interstitial H in amorphous In-Zn oxide (In:Zn = 1:5), 150-atom sample no. 2; r²SCAN + transition-state theory (remark: a learned potential made the glass; not checked against measurements); ratio of the proton's diffusivity to the deuteron's (at 100 °C) 1.4; ratio of the proton's diffusivity to the deuteron's (at 200 °C) 1.3; ratio of the proton's diffusivity to the deuteron's (at 300 °C) 1.3